First-principles data

## CaRuFeGe2 in I-4m2
r²SCAN results
remark: doubtful
atomic volume: 17.5 Å³ per atom